First-principles data

formula, space group, case, theory, remark, hole mass (harmonic mean over directions) [m_e]
orthorhombic SiGe9, Imm2, -, SCAN, -, 0.056
monoclinic BeCd2ZnSe4, Pm, (100)-plane biaxial strain: +0.75%, revPBE, -, 0.301
RbNaH2O2, Pm, -, DFT-PBEsol, doubtful, 1.665
WMoO6, -, "2D sheet, uniaxially strained by +1.5% along a shortest lattice vector, transverse dimensions unchanged", PBEsol+U, -, 1.198